DFT results

We ran HSE06+D3(BJ) on LiHgI3 (space group C2/m) and found that its E_f is -1.03 eV atom⁻¹.

We ran r²SCAN on PdNiIn2 (space group Fm-3m) and found that its E_f is -0.31 eV atom⁻¹.

When Mg2LaAs2 (space group P-3m1) is calculated with PBEsol, the E_f is -0.95 eV atom⁻¹.

When ordered Sn0.2Si0.8C (space group R3m) is calculated with PBEsol, the E_f is 0.04 eV atom⁻¹.

We ran rSCAN on Sc3IrIn2Al3 (space group P-62m) (remark: doubtful: it includes the strain energy of another functional's geometry) and found that its E_f is -0.73 eV atom⁻¹.

When La3Au3BiSbPH3 (space group R3) is calculated with PBEsol, the E_f is -0.77 eV atom⁻¹.

When WAg8 (space group I4/mmm) is calculated with PBEsol, the E_f is 0.31 eV atom⁻¹.

When In3BO3 (space group P63/m) is calculated with r²SCAN+D3(BJ)-ATM (remark: doubtful: it includes the strain energy of another functional's geometry), the E_f is -1.49 eV atom⁻¹.